Q: What does DFT (PBE) give for Ge2SSe (space group P21/m, #11) (uniaxial [100] strain of -1.6%)?
A: The hole mass (harmonic mean over directions) is 0.412 m_e.

Task: estimate the r2SCAN+rVV10 result for TiO2-II (space group Pbcn).
Answer: hole mass (harmonic mean over directions) 1.074 m_e
Experimentally, TiO2 (anatase, I41/amd) has a hole mass of 0.8 m_e.

Q: What does rSCAN give for double perovskite InNaRb2F6 (remark: doubtful)?
A: The hole mass (harmonic mean over directions) is 3.234 m_e.

Q: What does DFT (PBEsol) give for NaAsNBr (space group R3m, #160)?
A: The hole mass (harmonic mean over directions) is 0.603 m_e.

Q: What does revPBE give for CsAg3O2 (space group P-3m1)?
A: The hole mass (harmonic mean over directions) is 0.888 m_e.

Task: estimate the DFT (PBE) result for Y3Si6N11 (space group P4bm) (-1% uniaxial strain along [001]).
Answer: hole mass (harmonic mean over directions) 1.627 m_e, energy relative to the unstrained cell 1.156 meV/atom and uniaxial stress, positive in tension -2.897 GPa

Task: estimate the DFT (PBEsol) result for GaSc2YN4 (space group I4/mmm, #139).
Answer: hole mass (harmonic mean over directions) 0.401 m_e, shear modulus (Hill average) 122.5 GPa, Young's modulus (Hill average) 303.8 GPa, elastic constant C11 333.2 GPa and elastic constant C12 88.52 GPa

Q: What does DFT (PBEsol) give for NaCaLaCl6 (space group P312)?
A: The hole mass (harmonic mean over directions) is 1.477 m_e.